DFT results

compound; space group; theory; remark; E_mix (ref. Ru₂ZnGe and Fe₂ZnGe, both P4/mmm) [meV atom⁻¹]
Fe3RuZn2Ge2; I4mm; DFT (PBEsol); doubtful: it includes the strain energy of another functional's geometry; 8.455